r²SCAN gives Y2Pt3AuSi4 [P-4m2] a spectral width of the hyperbolic regime of 0.00 eV and an average interband contribution to Im(ε) in the 800–2500 nm range of 22.

r²SCAN gives YRh2Al9 [I41/amd] a spectral width of the hyperbolic regime of 0.00 eV and an average interband contribution to Im(ε) in the 800–2500 nm range of 53.